Simulation summary

| compound | space group | case | theory | remark | average high-frequency dielectric constant | zero-frequency electronic refractive index (directional average) |
|---|---|---|---|---|---|---|
| AgCsO4Os | I-4, #82 | at the lattice parameters of CsNaOsO4 | PBEsol | doubtful | 4.004 | 2.001 |